[hybrid DFT (HSE06)] SrCa₃Pt₂Pd (space group R3m, No. 160), R3m order with 25% unlike pairs (remark: doubtful: it includes the strain energy of another functional's geometry): E − E(R3m order, 50% unlike pairs) = 5.584 meV per atom